DFT results

[r2SCAN+SOC] trigonal LuGdO3 (P-3m1, #164), 2:2 superlattice: hole effective mass mh* harmonically averaged over directions = 1.010 m₀, maximum site-projected spin moment = 6.726 μ_B, maximum absolute site-resolved orbital moment m_orb = 0.005 μ_B
[MS-B86bl] trigonal Ag2KFrTe2 (P-3m1, #164): hole effective mass mh* harmonically averaged over directions = 0.131 m₀
[r2SCAN] orthorhombic SrBaCs2Sb2 (Pccm, #49), 1:1 superlattice: hole effective mass mh* harmonically averaged over directions = 1.147 m₀
[r2SCAN] orthorhombic Al2Ga2PAs3 (Pmm2, #25): hole effective mass mh* harmonically averaged over directions = 0.225 m₀